Computed values

compound, symmetry, functional, net magnetic moment [μB/atom]
Sr2SbTe2F3, P4/nmm, rev-vdW-DF2, 0.00
BaHgAsH, #156, HSE06, 0.00
dehydrated K-natrolite (K2Al2Si3O10), -, r2SCAN, 0.00
SrCuSF, Cmme, PBE, 0.00